{"compound": "hydroxylated α-cristobalite SiO2(101) (single silanols, 4.9 OH/nm²)", "system": "band of the O-H stretch of weakly hydrogen-bonded OH bonded to Si (the higher in wavenumber of 2 such; 4 modes per cell) at the reacting site after the step O-H* + MoOCl4 → O-MoOCl3* + HCl, computational cell 1.6 nm² in area", "method": "rev-vdW-DF2", "remark": "not checked against measurements; the product may have lower forms", "surface-normal component of the infrared intensity per cell [km/mol]": 110}
{"compound": "NH2- and NH-covered beta-phase Si3N4(0001) (6.0 and 6.0 per nm², respectively)", "system": "C atom (in C2F3O2, which has no bond to the surface; bonded to 3 F and C) of reacted CF3COOH (split into C2F3O2 (with no bond to the surface) and H (on N)), adsorption density 0.67 nm⁻²", "method": "r2SCAN ΔSCF on r2SCAN+rVV10 geometries", "remark": "its lab check passed, but had no case like this; other products may be lower", "C 1s core ionization energy (relative to the vacuum level of the surface with no adsorbate, calibrated using one experimental peak) [eV]": 295.99}
{"compound": "the reaction MoCl* → Mo* + Cl* on Mo(110) precovered with 23.2 B per nm²", "system": "1.12 nm² cell", "method": "harmonic transition-state theory on rev-vdW-DF2", "remark": "this method missed its lab check on clean surfaces' barriers", "lg(k_fwd/s⁻¹) at 200 °C": -7.8, "lg(k_fwd/s⁻¹) at 300 °C": -4.3, "lg(k_fwd/s⁻¹) at 400 °C": -1.9, "log10 of the reverse rate constant in s⁻¹ at 300 °C, per site at unit coverages": 8.5}
{"compound": "aluminum", "space_group": "Fm-3m", "system": "hop of a single Ru impurity into an adjacent Al vacancy, migration path of 2.83 Å, initial-to-final site vector (0, 0.5, 0.5) in crystal coordinates", "method": "RPBE", "remark": "not checked against measurements", "activation barrier for the jump [eV]": 1.60}
{"compound": "pristine TiN(100) after an uptake of 2.8 F atoms nm⁻²", "system": "recoil ejection of F from the surface, outward normal impulse on an outermost fluorine atom bound to 1 surface titanium atom, 0.71 nm² simulation cell at 0 K", "method": "DFT (r2SCAN)", "remark": "not checked against measurements", "energy cost of removing a neutral fluorine atom with all atomic positions fixed [eV]": 6.11}
{"compound": "wurtzite aluminum nitride", "space_group": "P6_3mc", "system": "boron substituting for nitrogen (B_N), charge state -2, free-carrier scattering neglected, defect concentration 1 × 10²⁰ cm⁻³, directionally averaged", "method": "r2SCAN + T-matrix and Boltzmann transport", "remark": "this method missed its lab check on dopants that give free carriers; the defect's scattering is probably a little low; the change in the bonds probably reaches beyond the atoms calculated", "lattice thermal conductivity κL at 300 K including only the force-constant perturbation of the defect [W/(m·K)]": 185}
{"compound": "SiH2(NHtBu)2 adsorbed on bare anatase TiO2(101)", "system": "coverage 0.52 per nm², intact", "method": "HSE06-D3//r2SCAN+rVV10", "remark": "not checked against measurements; at best metastable, as a reacted form is lower in r2SCAN+rVV10", "adsorption energy (negative if bound) [eV]": -1.74}
{"compound": "bulk Si (Fd-3m) containing As_Si defects at a site fraction of 0.463% (2.3×10²⁰ cm⁻³)", "system": "neutral dopants on a regular lattice, r2SCAN cell of the dopant-free crystal, SOC off", "method": "TASK on r2SCAN geometries", "remark": "not checked against measurements", "v_doped/v_undoped (band velocity at the Fermi surface, supercell folding corrected)": 0.95, "unfolded spectral weight at the Fermi level [%]": 95, "As-projected weight of the band at EF [%]": 2.7, "fraction of the band on the replaced host atom prior to doping, at the Fermi surface [%]": 0.5}
{"compound": "O at an interstitial site in low-density amorphous InGaZnO4, ρ = 4.75 g cm⁻³", "system": "at a site where it rests at charge 0 as a peroxide ion, with O bonded to Ga at 1.94 Å, Zn at 2.21 Å, and O bonded to Ga at 2.05 Å, In at 2.21 Å", "method": "DFT (r2SCAN)", "remark": "a learned potential made the glass; not checked against measurements, and a related check on crystals missed; a single hole may be bound too weakly; one site in one model; includes a lasting rearrangement of the glass", "(0/-) thermodynamic transition level below the conduction band edge [eV]": 1.07, "(-/2-) thermodynamic transition level below the conduction band edge [eV]": 1.11, "(0/-) thermodynamic transition level above the valence band edge [eV]": 0.52, "(-/2-) thermodynamic transition level above the valence band edge [eV]": 0.47}
{"compound": "dissociative electron attachment to gas-phase IrClBr3 yielding IrClBr2⁻ + Br", "method": "CCSD(T)//ωB97X-D3(BJ)", "remark": "not checked against measurements; a ground state's spin is unsure", "thermochemical onset at 0 K [eV]": -1.72}
{"compound": "In-Ga-Zn oxide (amorphous, 1:3:6 metal atomic ratio)", "system": "O atom (neighbours Zn at 1.93 Å (which has 4 O), Zn at 1.96 Å (4 O), Zn at 2.03 Å (5 O), In at 2.21 Å (5 O)), defect-free, melt-quenched sample 3, broadened by 1 eV, energy scale aligned to the experimental peak of ZnO", "method": "LAK with a full core hole on r2SCAN geometries", "remark": "such values missed their lab check; a learned potential made the glass", "rising-edge energy at 0.25 Mb in the O K-edge absorption spectrum [eV]": 532.05, "E_centroid (O K-edge XAS, 528–548 eV) [eV]": 538.68, "O K-edge XAS peak position (1st of 3 peaks) [eV]": 533.9, "energy position of oxygen K-edge XANES peak 2 of 3 [eV]": 538.8, "O K-edge XANES peak position (peak 3 of 3) [eV]": 542.8}
{"compound": "gas-phase reaction SbH2(vinyl) → SbH3 + C2H2", "method": "transition-state theory on ωB97M(2)//PBE0-D3(BJ)", "remark": "not checked against measurements", "log10 k_uni (s⁻¹) in the high-pressure limit at 200 °C": -21.5, "log10 k_uni (s⁻¹) in the high-pressure limit at 300 °C": -15.3, "log10 k_uni (s⁻¹) in the high-pressure limit at 400 °C": -10.8}
{"compound": "boron nitride", "space_group": "F-43m", "system": "chlorine substituting for nitrogen (Cl_N), 1×10²⁰ cm⁻³ of defects in the +2 charge state, neglecting phonon-carrier scattering", "method": "PBEsol (partly with r2SCAN force constants) + T-matrix and Boltzmann transport", "remark": "the same calculation in r2SCAN missed its lab check on dopants that give free carriers; the defect's scattering is probably a little low; from a small supercell, whose images affect the defect strongly", "⟨τph-def⁻¹⟩ at 3 THz (IFC perturbation only) [ns⁻¹]": 0.040, "⟨τph-def⁻¹⟩ at 4 THz (IFC perturbation only) [ns⁻¹]": 0.13, "⟨τph-def⁻¹⟩ at 6 THz (IFC perturbation only) [ns⁻¹]": 0.76, "⟨τph-def⁻¹⟩ at 8 THz (IFC perturbation only) [ns⁻¹]": 2.7, "⟨τph-def⁻¹⟩ at 12 THz (IFC perturbation only) [ns⁻¹]": 21, "⟨τph-def⁻¹⟩ at 16 THz (IFC perturbation only) [ns⁻¹]": 74}
{"compound": "bare Ru(0001)", "system": "reaction Hf(NO3)4 → HfN4O11* + O* (in which further bonds part too), 1.01 nm² cell, gas at 10 Pa", "method": "transition-state theory on rev-vdW-DF2//r2SCAN+rVV10", "remark": "this method missed its lab check on sticking probabilities; an upper limit; no saddle was found", "lg of the reactive collision probability at the surface at 250 °C": 0.0}
{"compound": "reaction IrO(EtCp)* → Ir(EtCp)* + O* on Ir(111)", "method": "rev-vdW-DF2", "remark": "this method missed its lab check", "Ea from the adsorbed reactant [eV]": 0.47}
{"compound": "Ru2B3", "space_group": "P6_3/mmc", "system": "single-crystalline, (11-20) top surface, in-plane current with I ⟂ [1-100], specularity parameter p = 0 at all surfaces", "method": "r2SCAN + a Boltzmann size-effect model", "remark": "not checked against measurements; its bulk resistivity comes from a calculation that missed its lab check", "thin-film resistivity at 295 K and 5 nm thickness [uOhm cm]": 15.7, "thin-film resistivity at 295 K and 10 nm thickness [uOhm cm]": 12.2, "thin-film resistivity at 295 K and 20 nm thickness [uOhm cm]": 10.2}
{"compound": "amorphous In-Ga-Zn oxide (In:Ga:Zn = 5:1:3)", "system": "O atom (bonded to 2 In and 2 Zn; 3.00 Å from the defect) at an O vacancy (charge +2; the missing O was bonded to 3 In and 1 Zn; nearest metals In at 2.3 Å, In at 2.3 Å, Zn at 2.6 Å, In at 2.6 Å and In at 3.7 Å)", "method": "LAK on r2SCAN geometries", "remark": "such values missed their lab check; a learned potential made the glass", "¹⁷O QCC (C_Q) [MHz]": -2.66}
{"compound": "gaseous ZnCl(OMe)⁻", "system": "doublet, anion of: chloro(methoxo)zinc", "method": "ωB97X-D3(BJ)", "charge on the Zn atom from Hirshfeld population analysis (HPA) [e]": 0.05, "charge on the Cl atom from Hirshfeld population analysis (HPA) [e]": -0.51, "q_Hirshfeld(OMe) [e]": -0.54, "Hirshfeld atomic spin population of zinc": 0.84, "Hirshfeld atomic spin population of chlorine": 0.09, "Hirshfeld spin population on the methoxy ligand": 0.07}
{"compound": "a-In-Zn-O (cation ratio In:Zn = 1:5)", "system": "Zn atom (bonded to 4 O; 3.80 Å from the defect) at an O vacancy holding one H (charge +1; as H on metal; the missing O was bonded to 4 Zn; nearest metals Zn at 2.0 Å, Zn at 2.1 Å, Zn at 2.2 Å, Zn at 2.6 Å and Zn at 3.6 Å)", "method": "HSE06 on r2SCAN geometries", "remark": "such values missed their lab check; a learned potential made the glass; includes a lasting rearrangement of the glass", "C_Q(⁶⁷Zn) [MHz]": 16.0}
{"compound": "gas-phase ion-pair dissociation e⁻ + AsH2(NH2) → AsH(NH2)⁺ + H⁻ + e⁻", "method": "B2GP-PLYP-D3(BJ)//ωB97X-D3(BJ)", "remark": "not checked against measurements", "thermochemical onset at 0 K [eV]": 9.63}
{"compound": "aqueous cleavage of the P-O bond of [PH(O)2-OPH(O)2]²⁻ by water", "system": "associative route in pure H₂O, 3 explicit waters in addition to the reactants", "method": "DLPNO-CCSD(T)/CBS//B3LYP-D4 plus ωB97M-V/SMD solvation", "remark": "this method missed its lab check; the change with temperature is unreliable; continuum solvation is poor at so high a charge", "log10 of the Eyring rate constant per bond (s⁻¹) in pure water at 80 °C": -8.0, "log10 of the Eyring rate constant per bond (s⁻¹) in pure water at 160 °C": -5.6}
{"compound": "clean Ru(0001) vs. amorphous SiO2 with 4.1 OH/nm²", "system": "initial uptake of bis(diethylamino)silane after the inhibitor aniline (100 Pa; a full layer wherever it stays), p_precursor = 10 Pa", "method": "transition-state theory on r2SCAN+rVV10 (no better than guessing on published processes)", "remark": "this method missed its lab check on sticking probabilities; first steps on ideal surfaces, not a film's selectivity; one patch of a glass that a learned potential made; the reference surface relaxed to a lower form; the slab has a lower form; this approach missed its lab check on selectivity; uptake on Ru(0001) may be too high", "log10 of the ratio of the uptake rate on Ru(0001) to that on SiO2 at 150 °C": 0.3, "log10 of the ratio of the uptake rate on Ru(0001) to that on SiO2 at 250 °C": 1.5, "log10 of the ratio of the uptake rate on Ru(0001) to that on SiO2 at 350 °C": 2.6}
{"compound": "SiH3I + SiH4 → Si2H6 + HI (silylation, gas phase)", "method": "ωB97M-V//ωB97X-D3(BJ)", "remark": "not checked against measurements", "activation enthalpy ΔH‡ at 298 K for the singlet pathway from isolated reactants [kJ mol⁻¹]": 218.7}
{"compound": "alpha-Al2O3", "space_group": "R-3c", "system": "Cl on O's site next to interstitial H, charge +2, C1 symmetry, local vibrational mode: the highest of 3, mainly a stretch of O-H", "method": "DFT (r2SCAN)", "remark": "rough, as the stretch pulls hard on its neighbours", "deuterium isotopic shift Δν in the harmonic approximation (D substituted for the defect H) [cm^-1]": -899.2, "ratio of harmonic wavenumbers before and after replacing the H atom in the defect with deuterium": 1.373, "¹⁶O → ¹⁸O isotope shift of the harmonic frequency for an O atom 0.99 Å from the defect H atom [cm^-1]": -10.6}